First-principles data

Q: What does r²SCAN give for SnYZr [P4/nmm, tetragonal]?
A: The root mean square Fermi velocity is 3.41 10⁵ m/s, the plasma frequency along the a axis is 3.06 eV, the b-axis plasma frequency is 3.06 eV and the ωp (E ∥ c) is 1.42 eV.

Task: estimate the r²SCAN with independent particles and HSE06's gap result for N7ScSi4Sr [P6_3mc, hexagonal] (gap: HSE06, wavelength: 589, thickness: 500).
Answer: spread in the absorption edge across light polarizations 0.14 eV, linear absorption coefficient at a wavelength of 589 nm 0.00 per μm, theoretical maximum solar cell efficiency for a film 500 nm thick 0.0 %, ion-clamped dielectric constant within the independent-particle approximation (IPA) 4.59 and V-number 32.0